Computed values

cubic Ge₃As₄ in P-43m
functional: r²SCAN+SOC
VB spin splitting: 13 meV
spin splitting of the conduction band: 0.00 meV

triclinic C₁₈H₁₄Cl₄N₂O₆ in P-1
functional: r²SCAN+SOC
VB spin splitting: 0.00 meV
α (VB spin splitting): 0.00 eV Å
spin splitting of the conduction band: 0.00 meV
linear spin-splitting coefficient of the conduction band: 0.00 eV Å

monoclinic Rb₃K₄AgCl₈ in C2/m
functional: r²SCAN+SOC
VB spin splitting: 0.00 meV
α (VB spin splitting): 0.00 eV Å
spin splitting of the conduction band: 0.00 meV
linear spin-splitting coefficient of the conduction band: 0.00 eV Å

orthorhombic Sr₂PtH₆ in Cmce
functional: r²SCAN+SOC
VB spin splitting: 0.00 meV
α (VB spin splitting): 0.00 eV Å
spin splitting of the conduction band: 0.00 meV
linear spin-splitting coefficient of the conduction band: 0.00 eV Å

Au7P10I in P-62m
functional: r²SCAN+SOC
VB spin splitting: 0.00 meV
α (VB spin splitting): 0.12 eV Å
spin splitting of the conduction band: 0.00 meV
linear spin-splitting coefficient of the conduction band: 0.23 eV Å

monoclinic BaBiBSe₄ in P2₁/m
functional: r²SCAN+SOC
VB spin splitting: 0.00 meV
α (VB spin splitting): 0.00 eV Å
spin splitting of the conduction band: 0.00 meV
linear spin-splitting coefficient of the conduction band: 0.00 eV Å

PaSbS4 in C2/m
functional: r²SCAN+SOC
VB spin splitting: 0.00 meV
α (VB spin splitting): 0.00 eV Å
spin splitting of the conduction band: 0.00 meV
linear spin-splitting coefficient of the conduction band: 0.00 eV Å

triclinic Rb₂TiSe₃ in P-1
functional: r²SCAN+SOC
VB spin splitting: 0.00 meV
α (VB spin splitting): 0.00 eV Å
spin splitting of the conduction band: 0.00 meV
linear spin-splitting coefficient of the conduction band: 0.00 eV Å

triclinic C₁₁H₈O₃ in P-1
functional: r²SCAN+SOC
VB spin splitting: 0.00 meV
α (VB spin splitting): 0.00 eV Å
spin splitting of the conduction band: 0.00 meV
linear spin-splitting coefficient of the conduction band: 0.00 eV Å

monoclinic Li₂PaF₇ in C2/c
functional: r²SCAN+SOC
VB spin splitting: 0.00 meV
α (VB spin splitting): 0.00 eV Å
spin splitting of the conduction band: 0.00 meV
linear spin-splitting coefficient of the conduction band: 0.00 eV Å

triclinic Na₃MgHP₂O₈ in P-1
functional: r²SCAN+SOC
VB spin splitting: 0.00 meV
α (VB spin splitting): 0.00 eV Å
spin splitting of the conduction band: 0.00 meV
linear spin-splitting coefficient of the conduction band: 0.00 eV Å

trigonal YMgInCl₆ in P-31c
functional: r²SCAN+SOC
VB spin splitting: 0.00 meV
α (VB spin splitting): 0.00 eV Å
spin splitting of the conduction band: 0.00 meV
linear spin-splitting coefficient of the conduction band: 0.00 eV Å

rhombohedral BiScSe₃ in R3m
functional: r²SCAN+SOC
VB spin splitting: 85 meV
α (VB spin splitting): 0.84 eV Å
spin splitting of the conduction band: 270 meV
linear spin-splitting coefficient of the conduction band: 2.3 eV Å

triclinic HfTi₃O₈ in P-1
functional: r²SCAN+SOC
VB spin splitting: 0.00 meV
α (VB spin splitting): 0.00 eV Å
spin splitting of the conduction band: 0.00 meV
linear spin-splitting coefficient of the conduction band: 0.00 eV Å

monoclinic Pa₂H₄Te₃ in C2/m
functional: r²SCAN+SOC
VB spin splitting: 0.00 meV
α (VB spin splitting): 0.00 eV Å
spin splitting of the conduction band: 0.00 meV
linear spin-splitting coefficient of the conduction band: 0.00 eV Å

triclinic C₁₆H₁₃N₃O₅S in P-1
functional: r²SCAN+SOC
VB spin splitting: 0.00 meV
α (VB spin splitting): 0.00 eV Å
spin splitting of the conduction band: 0.00 meV
linear spin-splitting coefficient of the conduction band: 0.00 eV Å

AgRhMo2O8 in P-3m1
functional: r²SCAN+SOC
VB spin splitting: 0.00 meV
α (VB spin splitting): 0.00 eV Å
spin splitting of the conduction band: 0.00 meV
linear spin-splitting coefficient of the conduction band: 0.00 eV Å

rhombohedral Ba₃LaInS₆ in R-3c
functional: r²SCAN+SOC
VB spin splitting: 0.00 meV
α (VB spin splitting): 0.00 eV Å
spin splitting of the conduction band: 0.00 meV
linear spin-splitting coefficient of the conduction band: 0.00 eV Å

rhombohedral Ba₂Mg(BO₃)₂ in R-3m
functional: r²SCAN+SOC
VB spin splitting: 0.00 meV
α (VB spin splitting): 0.00 eV Å
spin splitting of the conduction band: 0.00 meV
linear spin-splitting coefficient of the conduction band: 0.00 eV Å

orthorhombic C₁₂H₁₆Cu₂N₈ in Fdd2
functional: r²SCAN+SOC
VB spin splitting: 2 meV
spin splitting of the conduction band: 0.00 meV

monoclinic CsTe₄ in P2₁/c
functional: r²SCAN+SOC
VB spin splitting: 0.00 meV
α (VB spin splitting): 0.00 eV Å
spin splitting of the conduction band: 0.00 meV
linear spin-splitting coefficient of the conduction band: 0.00 eV Å

In4Br7 in R-3m
functional: r²SCAN+SOC
VB spin splitting: 0.00 meV
α (VB spin splitting): 0.00 eV Å
spin splitting of the conduction band: 0.00 meV
linear spin-splitting coefficient of the conduction band: 0.00 eV Å

triclinic (N₂H₅)₄(P₄O₁₂) in P-1
functional: r²SCAN+SOC
VB spin splitting: 0.00 meV
α (VB spin splitting): 0.00 eV Å
spin splitting of the conduction band: 0.00 meV
linear spin-splitting coefficient of the conduction band: 0.00 eV Å

monoclinic SrInF₅ in C2/c
functional: r²SCAN+SOC
VB spin splitting: 0.00 meV
α (VB spin splitting): 0.00 eV Å
spin splitting of the conduction band: 0.00 meV
linear spin-splitting coefficient of the conduction band: 0.00 eV Å